crystal	case	method	remark	result
cleavage of the Si–O bond in Si(CH$_3$)$_2$(OH)-OSi(OH)$_3$, a molecular model of low-k organosilicate glass, by aqueous H$_3$PO$_4$	microsolvated by 3 additional H2O, c(etchant) = 1 mol/L, direct path without an adduct	ωB97M-V/SMD//B3LYP-D4	this method missed its lab check; the change with temperature is unreliable	Gibbs energy barrier at 80 °C (largest rise from the reactants or any minimum reached first) 106.3 kJ/mol; log10 of the Eyring rate per bond in s⁻¹ (80 °C, 1 mol/L of etchant) -2.9; Gibbs energy barrier at 160 °C (largest rise from the reactants or any minimum reached first) 123.4 kJ/mol; log10 of the Eyring rate per bond in s⁻¹ (160 °C, 1 mol/L of etchant) -1.9
oxidation of the Si–Ge bond in the SiGe cluster model SiH$_2$(OH)-Ge(SiH$_3$)$_3$ by HO$_2$⁻ in water	microsolvated by 3 additional H2O, c(etchant) = 1 mol/L, oxidation in multiple steps	ωB97M-V/SMD//B3LYP-D4	this method missed its lab check; the change with temperature is unreliable; ωB97M-V's barriers for Ge and SiGe are far above those from measured etch rates	Gibbs energy barrier at 80 °C (largest rise from the reactants or any minimum reached first) 31.6 kJ/mol; log10 of the Eyring rate per bond in s⁻¹ (80 °C, 1 mol/L of etchant) 8.2
wet-etch step in which H$_3$PO$_4$ in water breaks the Si-C bond of the SiC or SiCO model cluster Si(OH)$_3$-CH$_2$SiH$_3$	dissociative mechanism, 3 additional explicit waters, etchant concentration 1 mol/L	ωB97M-V/SMD//B3LYP-D4	this method missed its lab check; the change with temperature is unreliable	Gibbs energy barrier at 80 °C (largest rise from the reactants or any minimum reached first) 158.9 kJ/mol; log10 of the Eyring rate per bond in s⁻¹ (80 °C, 1 mol/L of etchant) -10.6; Gibbs energy barrier at 160 °C (largest rise from the reactants or any minimum reached first) 175.4 kJ/mol; log10 of the Eyring rate per bond in s⁻¹ (160 °C, 1 mol/L of etchant) -8.2
aqueous-phase Si–O bond scission by HF + H$_3$O⁺ in the SiO$_2$ model cluster Si(OH)F$_2$-OSiH$_3$	1 M pre-complexed etchant, +3 explicit H2O, associative route	ωB97M-V/SMD//B3LYP-D4	this method missed its lab check; the change with temperature is unreliable	Gibbs energy barrier at 80 °C (largest rise from the reactants or any minimum reached first) 56.6 kJ/mol; log10 of the Eyring rate per bond in s⁻¹ (80 °C, 1 mol/L of preassociated etchant) 4.5
Si-F bond breaking on halogen-etched silicon with H2O as the attacking species (Si(SiH$_3$)$_3$-F cluster, aq.)	pure water, 3 explicit water molecules added, via the associative pathway	ωB97M-V/SMD//B3LYP-D4	this method missed its lab check; the change with temperature is unreliable	Gibbs energy barrier at 80 °C (largest rise from the reactants or any minimum reached first) 87.9 kJ/mol; log10 of the Eyring rate per bond in s⁻¹ (80 °C, in pure water) -0.1; Gibbs energy barrier at 160 °C (largest rise from the reactants or any minimum reached first) 102.6 kJ/mol; log10 of the Eyring rate per bond in s⁻¹ (160 °C, in pure water) 0.6
aqueous hydrolysis of the germanium model compound Ge(GeH$_3$)$_3$-GeH$_3$ at the Ge-Ge bond	direct mechanism in pure water, no adduct, 3 extra explicit H2O	ωB97M-V/SMD//B3LYP-D4	this method missed its lab check; the change with temperature is unreliable; rough, as its top isn't a saddle; ωB97M-V's barriers for Ge and SiGe are far above those from measured etch rates	Gibbs energy barrier at 80 °C (largest rise from the reactants or any minimum reached first) 192.2 kJ/mol; log10 of the Eyring rate per bond in s⁻¹ (80 °C, in pure water) -15.6; Gibbs energy barrier at 160 °C (largest rise from the reactants or any minimum reached first) 203.8 kJ/mol; log10 of the Eyring rate per bond in s⁻¹ (160 °C, in pure water) -11.6
hydrolysis of the Si–O bond in the SiO$_2$ cluster model Si(OSiH$_3$)$_3$-OH by H2O in aqueous solution	pure water, 3 explicit water molecules added, via the associative pathway	ωB97M-V/SMD//B3LYP-D4	this method missed its lab check; the change with temperature is unreliable	Gibbs energy barrier at 80 °C (largest rise from the reactants or any minimum reached first) 92.5 kJ/mol; log10 of the Eyring rate per bond in s⁻¹ (80 °C, in pure water) -0.8; Gibbs energy barrier at 160 °C (largest rise from the reactants or any minimum reached first) 108.3 kJ/mol; log10 of the Eyring rate per bond in s⁻¹ (160 °C, in pure water) -0.1
reaction of H$_2$O$_2$ with Si(OH)$_2$F–OSi(OH)$_3$ (model compound for SiO$_2$) in water that cleaves the Si–O linkage but not the reagent's O–O bond	extra explicit waters: 3, etchant: 1 M, mechanism: associative	ωB97M-V/SMD//B3LYP-D4	this method missed its lab check; the change with temperature is unreliable	Gibbs energy barrier at 80 °C (largest rise from the reactants or any minimum reached first) 87.7 kJ/mol; log10 of the Eyring rate per bond in s⁻¹ (80 °C, 1 mol/L of etchant) -0.1
aqueous oxidation of the Si-H bond of Si(AsH2)(SiH3)(OH)-H (a cluster model of silicon with arsenic) by peracetic acid	+3 explicit H2O, 1 M etchant, 1-step oxidation	ωB97M-V/SMD//B3LYP-D4	this method missed its lab check; the change with temperature is unreliable	Gibbs energy barrier at 80 °C (largest rise from the reactants or any minimum reached first) 126.9 kJ/mol; log10 of the Eyring rate per bond in s⁻¹ (80 °C, 1 mol/L of etchant) -5.9
the aqueous cleavage of the Ge-O bond of Ge(OH)F2-OGe(OH)3 (a cluster model of GeO2) by water	3 further explicit waters, in pure water, associative path	ωB97M-V/SMD//B3LYP-D4	this method missed its lab check; the change with temperature is unreliable	Gibbs energy barrier at 80 °C (largest rise from the reactants or any minimum reached first, even off the path) 22.0 kJ/mol; log10 of the Eyring rate per bond in s⁻¹ (80 °C, in pure water) 9.6; Gibbs energy barrier at 160 °C (largest rise from the reactants or any minimum reached first, even off the path) 37.4 kJ/mol; log10 of the Eyring rate per bond in s⁻¹ (160 °C, in pure water) 8.4
oxidation of the Ge–Si bond in the SiGe cluster model GeF$_3$-SiH$_3$ by H$_2$O$_2$ in aqueous solution	microsolvated by 3 additional H2O, c(etchant) = 1 mol/L, oxidation in multiple steps	ωB97M-V/SMD//B3LYP-D4	this method missed its lab check; the change with temperature is unreliable; another path, with a much lower barrier, may be taken instead; ωB97M-V's barriers for Ge and SiGe are far above those from measured etch rates	Gibbs energy barrier at 80 °C (largest rise from the reactants or any minimum reached first) 66.3 kJ/mol; log10 of the Eyring rate per bond in s⁻¹ (80 °C, 1 mol/L of etchant) 3.1
the aqueous cleavage of the In-O bond of In(OH)2(H2O)-OZn(OH)(H2O)2 (a cluster model of an oxide of In, Ga, Zn or Sn, such as IGZO or ITO) by HF	3 further explicit waters, etchant at 1 mol/L, a path on which the metal first binds the new group	ωB97M-V/SMD//B3LYP-D4	this method missed its lab check; the change with temperature is unreliable; the metal has fewer neighbors than in many solids, so may react far more easily than its film; the metal may hold too few waters; ωB97M-V's barriers on metals are below measured ones; forms with a further bridge, which can be much lower, were left out	Gibbs energy barrier at 80 °C (largest rise from the reactants or any minimum reached first) 43.1 kJ/mol; log10 of the Eyring rate per bond in s⁻¹ (80 °C, 1 mol/L of etchant) 6.5
the aqueous cleavage of the Si-Si bond of SiH2(SiH3)-SiH3 (a cluster model of silicon) by acid hydrolysis with H3O⁺	3 further explicit waters, etchant at 1 mol/L, direct path with no adduct	ωB97M-V/SMD//B3LYP-D4	this method missed its lab check; the change with temperature is unreliable; probably too high, as the hydronium must stay beside the bond	Gibbs energy barrier at 80 °C (largest rise from the reactants or any minimum reached first) 188.8 kJ/mol; log10 of the Eyring rate per bond in s⁻¹ (80 °C, 1 mol/L of etchant) -15.1; Gibbs energy barrier at 160 °C (largest rise from the reactants or any minimum reached first) 203.9 kJ/mol; log10 of the Eyring rate per bond in s⁻¹ (160 °C, 1 mol/L of etchant) -11.6
the aqueous oxidation of the Ge-Ge bond of GeH3-GeH3 (a cluster model of germanium) by H2O2	3 further explicit waters, etchant at 1 mol/L, one-step oxidation	ωB97M-V/SMD//B3LYP-D4	this method missed its lab check; the change with temperature is unreliable; B3LYP-D4 and ωB97M-V disagree, so the saddle may be misplaced; probably too high, as this functional overestimates saddles with a long O-O bond; ωB97M-V's barriers for Ge and SiGe are far above those from measured etch rates	Gibbs energy barrier at 80 °C (largest rise from the reactants or any minimum reached first) 192.3 kJ/mol; log10 of the Eyring rate per bond in s⁻¹ (80 °C, 1 mol/L of etchant) -15.6
Si–O scission by 2 HF(aq) in the Si(OH)$_3$-OSiH$_3$ cluster representing SiO$_2$	1 M pre-complexed etchant, +3 explicit H2O, associative route	ωB97M-V/SMD//B3LYP-D4	this method missed its lab check; the change with temperature is unreliable	Gibbs energy barrier at 80 °C (largest rise from the reactants or any minimum reached first) 68.7 kJ/mol; log10 of the Eyring rate per bond in s⁻¹ (80 °C, 1 mol/L of preassociated etchant) 2.7
Si–O bond cleavage in SiF$_3$-OGe(OH)$_3$ (a cluster model of SiGe oxide) by HF and H$_3$O⁺ in aqueous solution	1 M pre-complexed etchant, +3 explicit H2O, associative route	ωB97M-V/SMD//B3LYP-D4	this method missed its lab check; the change with temperature is unreliable	Gibbs energy barrier at 80 °C (largest rise from the reactants or any minimum reached first) 50.0 kJ/mol; log10 of the Eyring rate per bond in s⁻¹ (80 °C, 1 mol/L of preassociated etchant) 5.5
aqueous-phase scission of the silicon–oxygen bond in Si(OH)$_3$-OSiH$_3$ (a molecular model for SiO$_2$) by the F⁻ ion	1 further explicit water, etchant at 1 mol/L, associative path	ωB97M-V/SMD//B3LYP-D4	this method missed its lab check; the change with temperature is unreliable; with so few waters the separated reactants lie too high, so the etchant seems too reactive	Gibbs energy barrier at 80 °C (largest rise from the reactants or any minimum reached first) 40.6 kJ/mol; log10 of the Eyring rate per bond in s⁻¹ (80 °C, 1 mol/L of etchant) 6.9
aqueous cleavage of the Si-Si bond of SiH3-SiH3 (a cluster model of silicon) by acid hydrolysis with H3O⁺	microsolvated by 3 additional H2O, c(etchant) = 1 mol/L, direct path without an adduct	ωB97M-V/SMD//B3LYP-D4	this method missed its lab check; the change with temperature is unreliable; probably too high, as the hydronium must stay beside the bond	Gibbs energy barrier at 80 °C (largest rise from the reactants or any minimum reached first) 182.3 kJ/mol; log10 of the Eyring rate per bond in s⁻¹ (80 °C, 1 mol/L of etchant) -14.1; Gibbs energy barrier at 160 °C (largest rise from the reactants or any minimum reached first) 196.3 kJ/mol; log10 of the Eyring rate per bond in s⁻¹ (160 °C, 1 mol/L of etchant) -10.7
oxidation of the Ge–Si bond in the SiGe cluster model GeH(SiH$_3$)$_2$-SiH$_3$ by H$_2$O$_2$ in aqueous solution	+3 explicit H2O, 1 M etchant, 1-step oxidation	ωB97M-V/SMD//B3LYP-D4	this method missed its lab check; the change with temperature is unreliable; ωB97M-V's barriers for Ge and SiGe are far above those from measured etch rates	Gibbs energy barrier at 80 °C (largest rise from the reactants or any minimum reached first) 140.4 kJ/mol; log10 of the Eyring rate per bond in s⁻¹ (80 °C, 1 mol/L of etchant) -7.9
Si–N bond cleavage in the silicon oxynitride cluster model Si(NHSiH$_3$)(OSiH$_3$)(OH)-NHSiH$_3$ by HF in aqueous solution	extra explicit waters: 3, etchant: 1 M, mechanism: associative	ωB97M-V/SMD//B3LYP-D4	this method missed its lab check; the change with temperature is unreliable; ωB97M-V's Si-N barriers are far below those from measured etch rates	Gibbs energy barrier at 80 °C (largest rise from the reactants or any minimum reached first) 62.2 kJ/mol; log10 of the Eyring rate per bond in s⁻¹ (80 °C, 1 mol/L of etchant) 3.7
Si–N bond cleavage by HF together with H$_3$O⁺ in the silicon nitride cluster model Si(NHSiH$_3$)(NH$_2$)$_2$-NH$_2$ in aqueous solution	1 M pre-complexed etchant, +3 explicit H2O, associative route	ωB97M-V/SMD//B3LYP-D4	this method missed its lab check; the change with temperature is unreliable; ωB97M-V's Si-N barriers are far below those from measured etch rates	Gibbs energy barrier at 80 °C (largest rise from the reactants or any minimum reached first) 30.4 kJ/mol; log10 of the Eyring rate per bond in s⁻¹ (80 °C, 1 mol/L of preassociated etchant) 8.4
aqueous-phase scission of the hafnium–oxygen bond in Hf(OH)$_3$-OHf(OH)$_3$ (a molecular model for HfO$_2$) by the F⁻ ion	no further explicit waters, etchant at 1 mol/L, a path on which the metal first binds the new group	ωB97M-V/SMD//B3LYP-D4	this method missed its lab check; the change with temperature is unreliable; the metal has fewer neighbors than in many solids, so may react far more easily than its film; the metal may hold too few waters; with so few waters the separated reactants lie too high, so the etchant seems too reactive; ωB97M-V's barriers on metals are below measured ones; forms with a further bridge, which can be much lower, were left out	Gibbs energy barrier at 80 °C (largest rise from the reactants or any minimum reached first) 114.5 kJ/mol; log10 of the Eyring rate per bond in s⁻¹ (80 °C, 1 mol/L of etchant) -4.1
aqueous cleavage of the Si-Si bond of SiH2(OH)-SiH2CH3 (a cluster model of carbon-doped silicon) by HF2⁻	extra explicit waters: 3, etchant: 1 M, mechanism: associative	ωB97M-V/SMD//B3LYP-D4	this method missed its lab check; the change with temperature is unreliable	Gibbs energy barrier at 80 °C (largest rise from the reactants or any minimum reached first) 100.3 kJ/mol; log10 of the Eyring rate per bond in s⁻¹ (80 °C, 1 mol/L of etchant) -2.0
aqueous cleavage of the Si-O bond of Si(OPO(OH)2)(OSiH3)2-OSiH3 (a cluster model of SiO2) by water (helped by H3PO4)	extra explicit waters: 3, etchant: 1 M, mechanism: associative	ωB97M-V/SMD//B3LYP-D4	this method missed its lab check; the change with temperature is unreliable	Gibbs energy barrier at 80 °C (largest rise from the reactants or any minimum reached first) 56.2 kJ/mol; log10 of the Eyring rate per bond in s⁻¹ (80 °C, 1 mol/L of etchant) 4.6; Gibbs energy barrier at 160 °C (largest rise from the reactants or any minimum reached first) 76.0 kJ/mol; log10 of the Eyring rate per bond in s⁻¹ (160 °C, 1 mol/L of etchant) 3.8
aqueous cleavage of the Sn-O bond of Sn(CH3)(OH)2-OSn(OH)2CH3 (a cluster model of a tin-oxo resist) by Cl⁻	3 added explicit waters, c(etchant) = 1 mol/L, via initial addition of the new group to the metal	ωB97M-V/SMD//B3LYP-D4	this method missed its lab check; the change with temperature is unreliable; the metal has fewer neighbors than in many solids, so may react far more easily than its film; the metal may hold too few waters; ωB97M-V's barriers on metals are below measured ones; forms with a further bridge, which can be much lower, were left out	Gibbs energy barrier at 80 °C (largest rise from the reactants or any minimum reached first) 31.7 kJ/mol; log10 of the Eyring rate per bond in s⁻¹ (80 °C, 1 mol/L of etchant) 8.2
H$_3$PO$_4$ attack on cyclic Si(OH)$_2$O(SiH$_2$O) (a molecular model of strained SiO$_2$) in aqueous solution with cleavage of the Si–O bond at Si(OH)$_2$-O	extra explicit waters: 3, etchant: 1 M, mechanism: associative	ωB97M-V/SMD//B3LYP-D4	this method missed its lab check; the change with temperature is unreliable	Gibbs energy barrier at 80 °C (largest rise from the reactants or any minimum reached first) 36.3 kJ/mol; log10 of the Eyring rate per bond in s⁻¹ (80 °C, 1 mol/L of etchant) 7.5; Gibbs energy barrier at 160 °C (largest rise from the reactants or any minimum reached first) 54.1 kJ/mol; log10 of the Eyring rate per bond in s⁻¹ (160 °C, 1 mol/L of etchant) 6.4
aqueous Si-Si bond oxidation reaction SiH(OH)$_2$-SiH$_3$ + H$_2$O$_2$ (cluster model of silicon)	microsolvated by 3 additional H2O, c(etchant) = 1 mol/L, oxidation in multiple steps	ωB97M-V/SMD//B3LYP-D4	this method missed its lab check; the change with temperature is unreliable	Gibbs energy barrier at 80 °C (largest rise from the reactants or any minimum reached first) 109.9 kJ/mol; log10 of the Eyring rate per bond in s⁻¹ (80 °C, 1 mol/L of etchant) -3.4
aqueous cleavage of the Hf-O bond of Hf(OH)3-OTi(OH)3 (a cluster model of doped or mixed HfO2) by OH⁻	hydrolytic pathway, 1 M etchant, 3 added explicit waters	ωB97M-V/SMD//B3LYP-D4	this method missed its lab check; the change with temperature is unreliable; the metal has fewer neighbors than in many solids, so may react far more easily than its film; the metal may hold too few waters; ωB97M-V's barriers on metals are below measured ones; forms with a further bridge, which can be much lower, were left out	Gibbs energy barrier at 80 °C (largest rise from the reactants or any minimum reached first) 71.4 kJ/mol; log10 of the Eyring rate per bond in s⁻¹ (80 °C, 1 mol/L of etchant) 2.3
attack of H$_3$PO$_4$ on Sn(CH$_3$)(OH)$_2$-OSn(OH)$_2$CH$_3$ (a cluster representing a tin-oxo resist) that breaks the Sn–O bond in water	3 added explicit waters, c(etchant) = 1 mol/L, via initial addition of the new group to the metal	ωB97M-V/SMD//B3LYP-D4	this method missed its lab check; the change with temperature is unreliable; the metal has fewer neighbors than in many solids, so may react far more easily than its film; the metal may hold too few waters; ωB97M-V's barriers on metals are below measured ones; forms with a further bridge, which can be much lower, were left out	Gibbs energy barrier at 80 °C (largest rise from the reactants or any minimum reached first, even off the path) 28.5 kJ/mol; log10 of the Eyring rate per bond in s⁻¹ (80 °C, 1 mol/L of etchant) 8.6; Gibbs energy barrier at 160 °C (largest rise from the reactants or any minimum reached first, even off the path) 31.5 kJ/mol; log10 of the Eyring rate per bond in s⁻¹ (160 °C, 1 mol/L of etchant) 9.2
NH$_3$-mediated Ge–Si bond scission in the SiGe model cluster GeH$_2$(SiH$_3$)-SiH$_3$ in water	microsolvated by 3 additional H2O, c(etchant) = 1 mol/L, direct path without an adduct	ωB97M-V/SMD//B3LYP-D4	this method missed its lab check; the change with temperature is unreliable; ωB97M-V's barriers for Ge and SiGe are far above those from measured etch rates	Gibbs energy barrier at 80 °C (largest rise from the reactants or any minimum reached first) 186.3 kJ/mol; log10 of the Eyring rate per bond in s⁻¹ (80 °C, 1 mol/L of etchant) -14.7
HF-promoted aqueous hydrolysis of the Si–H bond in a SiH(SiH$_3$)$_2$-H cluster representing silicon	extra explicit waters: 3, etchant: 1 M, mechanism: associative	ωB97M-V/SMD//B3LYP-D4	this method missed its lab check; the change with temperature is unreliable	Gibbs energy barrier at 80 °C (largest rise from the reactants or any minimum reached first) 144.3 kJ/mol; log10 of the Eyring rate per bond in s⁻¹ (80 °C, 1 mol/L of etchant) -8.5
Si–Si oxidation by ClO⁻(aq) in silicon modeled as the SiH$_2$(SiH$_3$)-SiH$_3$ cluster	microsolvated by 3 additional H2O, c(etchant) = 1 mol/L, oxidation in multiple steps	ωB97M-V/SMD//B3LYP-D4	this method missed its lab check; the change with temperature is unreliable	Gibbs energy barrier at 80 °C (largest rise from the reactants or any minimum reached first) 69.8 kJ/mol; log10 of the Eyring rate per bond in s⁻¹ (80 °C, 1 mol/L of etchant) 2.5